C7H12O4 (space group C2) / r²SCAN+SOC / valence-band spin-splitting energy 0.00 meV / magnitude of the conduction-band spin splitting 0.00 meV
GaHF4 (space group C2/c) / r²SCAN+SOC / valence-band spin-splitting energy 0.00 meV / spin-splitting parameter α of the valence band 0.00 eV Å / magnitude of the conduction-band spin splitting 0.00 meV / CB spin-splitting coefficient α 0.00 eV Å
C8H20N6S2 (space group Cc) / r²SCAN+SOC / valence-band spin-splitting energy 0.00 meV / magnitude of the conduction-band spin splitting 0.00 meV
Bi3Te4O10Cl5 (space group C2/m) / r²SCAN+SOC / valence-band spin-splitting energy 0.00 meV / spin-splitting parameter α of the valence band 0.00 eV Å / magnitude of the conduction-band spin splitting 0.00 meV / CB spin-splitting coefficient α 0.00 eV Å
C13H7ClN2O2 (space group P-1) / r²SCAN+SOC / valence-band spin-splitting energy 0.00 meV / spin-splitting parameter α of the valence band 0.00 eV Å / magnitude of the conduction-band spin splitting 0.00 meV / CB spin-splitting coefficient α 0.00 eV Å
C6H13O3PSe (space group Cc) / r²SCAN+SOC / valence-band spin-splitting energy 6 meV / magnitude of the conduction-band spin splitting 11 meV
ScNa4SbO6 (space group C2) / r²SCAN+SOC / valence-band spin-splitting energy 3 meV / magnitude of the conduction-band spin splitting 0.00 meV
C15H15FN2O3 (space group P-1) / r²SCAN+SOC / valence-band spin-splitting energy 0.00 meV / spin-splitting parameter α of the valence band 0.00 eV Å / magnitude of the conduction-band spin splitting 0.00 meV / CB spin-splitting coefficient α 0.00 eV Å
C19H14Cl2O2 (space group P-1) / r²SCAN+SOC / valence-band spin-splitting energy 0.00 meV / spin-splitting parameter α of the valence band 0.00 eV Å / magnitude of the conduction-band spin splitting 0.00 meV / CB spin-splitting coefficient α 0.00 eV Å
CsBSe2 (space group C2/c) / r²SCAN+SOC / valence-band spin-splitting energy 0.00 meV / spin-splitting parameter α of the valence band 0.00 eV Å / magnitude of the conduction-band spin splitting 0.00 meV / CB spin-splitting coefficient α 0.00 eV Å
triplite-type Cd2PO4F / r²SCAN+SOC / valence-band spin-splitting energy 0.00 meV / spin-splitting parameter α of the valence band 0.00 eV Å / magnitude of the conduction-band spin splitting 0.00 meV / CB spin-splitting coefficient α 0.00 eV Å
PbZnCs2 (space group Cmcm) / r²SCAN+SOC / valence-band spin-splitting energy 0.00 meV / spin-splitting parameter α of the valence band 0.00 eV Å / magnitude of the conduction-band spin splitting 0.00 meV / CB spin-splitting coefficient α 0.00 eV Å
AlAgSeS (space group I212121) / r²SCAN+SOC / valence-band spin-splitting energy 25 meV / magnitude of the conduction-band spin splitting 0.00 meV
Li2H4TeO6 (space group C2/c) / r²SCAN+SOC / valence-band spin-splitting energy 0.00 meV / spin-splitting parameter α of the valence band 0.00 eV Å / magnitude of the conduction-band spin splitting 0.00 meV / CB spin-splitting coefficient α 0.00 eV Å
Mg2Hg2OF6 (space group Fd-3m) / r²SCAN+SOC / valence-band spin-splitting energy 0.00 meV / spin-splitting parameter α of the valence band 0.00 eV Å / magnitude of the conduction-band spin splitting 0.00 meV / CB spin-splitting coefficient α 0.00 eV Å
lead monoxide (space group Cmcm) / r²SCAN+SOC / valence-band spin-splitting energy 0.00 meV / spin-splitting parameter α of the valence band 0.00 eV Å / magnitude of the conduction-band spin splitting 0.00 meV / CB spin-splitting coefficient α 0.00 eV Å